Calculated properties

* a-InGaO (In:Ga = 1:1), O atom (bonded to 1 In and 2 Ga; 3.85 Å from the defect) at an O vacancy (charge +2; the missing O was bonded to 1 In and 3 Ga; nearest metals In at 2.0 Å, Ga at 2.3 Å, Ga at 2.5 Å, Ga at 2.6 Å and Ga at 2.9 Å): HSE06 on r2SCAN geometries (remark: such values missed their lab check; a learned potential made the glass) quadrupole coupling C_Q of ¹⁷O 4.47 MHz
* amorphous In-Ga-Zn oxide (In:Ga:Zn = 5:1:3), O atom (bonded to 2 In and 1 Ga at 1.84 to 2.29 Å), defect-free, quenched sample 1: HSE06 on r2SCAN geometries (remark: such values missed their lab check; a learned potential made the glass) quadrupole coupling C_Q of ¹⁷O -3.24 MHz
* amorphous InGaZnO4 (cooled at 3 K/ps), O atom (bonded to 1 In, 1 Ga and 2 Zn; to 1 In, 1 Ga and 1 Zn without the defect; 3.69 Å from the defect) at an O vacancy holding one H (charge +1; as H on metal; the missing O was bonded to 1 In, 1 Ga and 2 Zn; nearest metals Zn at 1.7 Å, Zn at 1.8 Å, Ga at 2.1 Å, In at 3.0 Å and Zn at 3.2 Å): DFT (r2SCAN) (remark: such values missed their lab check; a learned potential made the glass; includes a lasting rearrangement of the glass) quadrupole coupling C_Q of ¹⁷O 1.94 MHz, field-gradient asymmetry η 0.38
* amorphous mixed oxide of indium, gallium and zinc in the atomic proportions 1:3:2, O atom (bonded to 1 In and 2 Ga at 1.86 to 2.15 Å), quenched structure 1, no defects: LAK on r2SCAN geometries (remark: such values missed their lab check; a learned potential made the glass) quadrupole coupling C_Q of ¹⁷O 5.43 MHz
* a-GaZnO (Ga:Zn = 5:1), O atom (bonded to 3 Ga; 3.73 Å from the defect) at interstitial H (charge -1; as a hydroxyl; nearest metals Zn at 2.4 Å, Ga at 2.4 Å, Ga at 2.9 Å, Ga at 3.1 Å and Ga at 3.6 Å): DFT (r2SCAN) (remark: such values missed their lab check; a learned potential made the glass; metals trap two of the electrons, and in HSE06 such forms are almost never as stable as charge +1; includes a lasting rearrangement of the glass) quadrupole coupling C_Q of ¹⁷O 5.49 MHz, field-gradient asymmetry η 0.37
* amorphous mixed oxide of indium, gallium and zinc in the atomic proportions 1:1:2, O atom (neighbours Zn at 1.90 Å (which has 4 O), Zn at 2.17 Å (5 O), In at 2.20 Å (4 O), In at 2.34 Å (6 O); 2.48 Å from the defect) at interstitial H (charge -1; as H on metal; nearest metals Zn at 1.8 Å, In at 1.9 Å, Zn at 2.9 Å, Ga at 3.0 Å and Zn at 3.2 Å): LAK on r2SCAN geometries (remark: such values missed their lab check; a learned potential made the glass; usually not the lowest form at this charge) quadrupole coupling C_Q of ¹⁷O 2.86 MHz, field-gradient asymmetry η 0.18
* amorphous In-Ga-Zn oxide (In:Ga:Zn = 2:3:1), O atom (bonded to 1 In, 1 Ga and 2 Zn; 2.89 Å from the defect) at interstitial H (charge -1; as H on metal; nearest metals Zn at 1.6 Å, Ga at 1.9 Å, Zn at 2.3 Å, Ga at 2.8 Å and Ga at 3.0 Å): HSE06 on r2SCAN geometries (remark: such values missed their lab check; a learned potential made the glass; usually not the lowest form at this charge) quadrupole coupling C_Q of ¹⁷O 3.14 MHz
* amorphous In-Ga-Zn oxide (In:Ga:Zn = 3:1:1), O atom (bonded to 2 In and 1 Ga; 2.42 Å from the defect) at interstitial H (charge -1; as H on metal; nearest metals In at 1.8 Å, Zn at 1.9 Å, Ga at 2.7 Å, In at 2.9 Å and In at 3.3 Å): LAK on r2SCAN geometries (remark: such values missed their lab check; a learned potential made the glass; usually not the lowest form at this charge) quadrupole coupling C_Q of ¹⁷O 5.05 MHz
* a-Ga₂O₃, O atom (bonded to 3 Ga at 1.82 to 1.91 Å) (the higher in coupling of 2 such), quenched structure 2, no defects: LAK on r2SCAN geometries (remark: such values missed their lab check; a learned potential made the glass) quadrupole coupling C_Q of ¹⁷O 4.78 MHz
* amorphous In-Zn oxide (In:Zn = 1:1), O atom (of a hydroxyl; neighbours Zn at 1.96 Å (which has 4 O), Zn at 2.03 Å (5 O), Zn at 2.04 Å (4 O); H at 1.031 Å; 1.03 Å from the defect) at interstitial H (charge -1; as a hydroxyl; nearest metals Zn at 2.5 Å, Zn at 2.6 Å, Zn at 2.7 Å, In at 2.8 Å and Zn at 3.0 Å): DFT (r2SCAN) (remark: such values missed their lab check; a learned potential made the glass; it may ionize in a larger cell; metals trap two of the electrons, and in HSE06 such forms are almost never as stable as charge +1; includes a lasting rearrangement of the glass) quadrupole coupling C_Q of ¹⁷O -2.87 MHz, field-gradient asymmetry η 0.48
* amorphous mixed oxide of indium, gallium and zinc in the atomic proportions 3:1:2, O atom (bonded to 3 In and 1 Zn at 2.06 to 2.30 Å), quenched structure 3, no defects: DFT (r2SCAN) (remark: such values missed their lab check; a learned potential made the glass; the sign means little, as η is near 1) quadrupole coupling C_Q of ¹⁷O -2.81 MHz, field-gradient asymmetry η 0.97
* a-InZnO (In:Zn = 5:1), O atom (bonded to 3 In; 3.79 Å from the defect) at an O vacancy holding one H (charge -1; as H on metal; the missing O was bonded to 3 In; nearest metals In at 1.9 Å, In at 2.0 Å, In at 2.4 Å, In at 2.7 Å and Zn at 4.0 Å): LAK on r2SCAN geometries (remark: such values missed their lab check; a learned potential made the glass; the structure isn't a minimum in HSE06; it may ionize in a larger cell; metals trap two of the electrons, and in HSE06 such forms are almost never as stable as charge +1) quadrupole coupling C_Q of ¹⁷O 7.01 MHz
* amorphous mixed oxide of indium, gallium and zinc in the atomic proportions 4:1:1, O atom (bonded to 3 In and 1 Ga; 3.14 Å from the defect) at interstitial H (charge -1; as a hydroxyl; nearest metals In at 2.4 Å, In at 2.5 Å, In at 2.8 Å, In at 2.9 Å and In at 2.9 Å): DFT (r2SCAN) (remark: such values missed their lab check; a learned potential made the glass; it may ionize in a larger cell; metals trap two of the electrons, and in HSE06 such forms are almost never as stable as charge +1; includes a lasting rearrangement of the glass) quadrupole coupling C_Q of ¹⁷O 2.70 MHz, field-gradient asymmetry η 0.52
* amorphous mixed oxide of indium, gallium and zinc in the atomic proportions 1:3:6, O atom (bonded to 2 Ga and 1 Zn; 3.86 Å from the defect) at an O vacancy (charge +2; the missing O was bonded to 1 Ga and 3 Zn; nearest metals Zn at 2.2 Å, Ga at 2.5 Å, Zn at 2.6 Å, Zn at 2.7 Å and Zn at 3.4 Å): LAK on r2SCAN geometries (remark: such values missed their lab check; a learned potential made the glass) quadrupole coupling C_Q of ¹⁷O 4.65 MHz
* amorphous In2O3, O atom (bonded to 4 In at 2.11 to 2.30 Å) (the higher in coupling of 2 such), defect-free, quenched sample 3: HSE06 on r2SCAN geometries (remark: such values missed their lab check; a learned potential made the glass) quadrupole coupling C_Q of ¹⁷O 2.43 MHz
* amorphous In-Ga oxide (In:Ga = 1:2), O atom (bonded to 3 Ga; 3.42 Å from the defect) at interstitial H (charge -1; as H on metal; nearest metals Ga at 1.5 Å, Ga at 2.1 Å, In at 2.8 Å, Ga at 2.8 Å and In at 2.9 Å): HSE06 on r2SCAN geometries (remark: such values missed their lab check; a learned potential made the glass; usually not the lowest form at this charge) quadrupole coupling C_Q of ¹⁷O 4.38 MHz
* amorphous mixed oxide of indium, gallium and zinc in the atomic proportions 5:1:6, O atom (bonded to 1 In, 1 Ga and 2 Zn; 2.64 Å from the defect) at an O vacancy holding two H (charge +2; as one H on metal and a hydroxyl; the missing O was bonded to 1 In, 1 Ga and 1 Zn; nearest metals Zn at 1.7 Å, Ga at 2.0 Å, In at 2.8 Å, Zn at 3.3 Å and Zn at 3.3 Å): HSE06 on r2SCAN geometries (remark: such values missed their lab check; a learned potential made the glass) quadrupole coupling C_Q of ¹⁷O 3.41 MHz
* amorphous mixed oxide of indium, gallium and zinc in the atomic proportions 4:2:3, O atom (bonded to 4 In at 2.11 to 2.42 Å), quenched structure 6, no defects: HSE06 on r2SCAN geometries (remark: such values missed their lab check; a learned potential made the glass) quadrupole coupling C_Q of ¹⁷O -2.82 MHz
* a-GaZnO (Ga:Zn = 1:2), O atom (bonded to 2 Ga and 2 Zn at 1.88 to 2.09 Å), quenched structure 2, no defects: HSE06 on r2SCAN geometries (remark: such values missed their lab check; a learned potential made the glass) quadrupole coupling C_Q of ¹⁷O -1.92 MHz
* amorphous mixed oxide of indium, gallium and zinc in the atomic proportions 2:1:1, O atom (bonded to 2 In and 1 Zn at 1.88 to 2.07 Å), quenched structure 5, no defects: r2SCAN with semicore states (remark: such values missed their lab check; a learned potential made the glass) quadrupole coupling C_Q of ¹⁷O 4.70 MHz
* amorphous In-Ga-Zn oxide (In:Ga:Zn = 2:1:3), O atom (bonded to 2 In, 1 Ga and 1 Zn at 1.96 to 2.41 Å), defect-free, quenched sample 1: r2SCAN with semicore states (remark: such values missed their lab check; a learned potential made the glass; the sign means little, as η is near 1) quadrupole coupling C_Q of ¹⁷O 1.65 MHz
* amorphous mixed oxide of indium, gallium and zinc in the atomic proportions 2:1:2, O atom (bonded to 2 In and 2 Zn at 1.95 to 2.51 Å), quenched structure 3, no defects: HSE06 on r2SCAN geometries (remark: such values missed their lab check; a learned potential made the glass) quadrupole coupling C_Q of ¹⁷O -3.86 MHz
* amorphous mixed oxide of indium, gallium and zinc in the atomic proportions 1:4:1, O atom (bonded to 3 Ga; 3.56 Å from the defect) at an O vacancy holding one H (charge +1; as H on metal; the missing O was bonded to 3 Ga; nearest metals Ga at 1.8 Å, Ga at 2.0 Å, Ga at 2.1 Å, Ga at 2.8 Å and Ga at 3.4 Å): HSE06 on r2SCAN geometries (remark: such values missed their lab check; a learned potential made the glass) quadrupole coupling C_Q of ¹⁷O 5.83 MHz
* a-InZnO (In:Zn = 2:1), O atom (bonded to 4 In; 3.74 Å from the defect) at an O vacancy (charge +2; the missing O was bonded to 3 In and 1 Zn; nearest metals Zn at 1.9 Å, In at 2.3 Å, In at 2.6 Å, In at 2.7 Å and In at 3.2 Å): DFT (r2SCAN) (remark: such values missed their lab check; a learned potential made the glass; the sign means little, as η is near 1) quadrupole coupling C_Q of ¹⁷O -3.12 MHz, field-gradient asymmetry η 0.90
* amorphous In-Ga-Zn oxide (In:Ga:Zn = 2:2:1), O atom (bonded to 2 Ga and 1 Zn; 3.62 Å from the defect) at interstitial H (charge +1; as a hydroxyl; nearest metals Ga at 2.3 Å, Zn at 2.5 Å, Zn at 2.9 Å, In at 3.0 Å and In at 3.1 Å): HSE06 on r2SCAN geometries (remark: such values missed their lab check; a learned potential made the glass) quadrupole coupling C_Q of ¹⁷O 5.68 MHz
* amorphous mixed oxide of indium, gallium and zinc in the atomic proportions 10:1:1, O atom (bonded to 4 In; 2.94 Å from the defect) at an O vacancy (charge 0; the missing O was bonded to 4 In; nearest metals In at 1.9 Å, In at 2.1 Å, In at 2.3 Å, In at 2.3 Å and In at 3.4 Å): HSE06 on r2SCAN geometries (remark: such values missed their lab check; a learned potential made the glass) quadrupole coupling C_Q of ¹⁷O 2.60 MHz
* a-GaZnO (Ga:Zn = 1:1), O atom (bonded to 1 Ga and 2 Zn; 3.05 Å from the defect) at an O vacancy holding one H (charge -1; as H on metal; the missing O was bonded to 2 Ga and 2 Zn; nearest metals Ga at 1.3 Å, Zn at 1.8 Å, Zn at 2.1 Å, Zn at 3.2 Å and Zn at 3.4 Å): DFT (r2SCAN) (remark: such values missed their lab check; a learned potential made the glass; metals trap two of the electrons, and in HSE06 such forms are almost never as stable as charge +1) quadrupole coupling C_Q of ¹⁷O 4.69 MHz, field-gradient asymmetry η 0.51
* amorphous In-Zn oxide (In:Zn = 1:3), O atom (bonded to 4 Zn; 3.61 Å from the defect) at interstitial H (charge +1; as a hydroxyl; nearest metals Zn at 2.5 Å, Zn at 2.5 Å, Zn at 2.6 Å, Zn at 2.6 Å and Zn at 2.6 Å): LAK on r2SCAN geometries (remark: such values missed their lab check; a learned potential made the glass; includes a lasting rearrangement of the glass) quadrupole coupling C_Q of ¹⁷O -2.07 MHz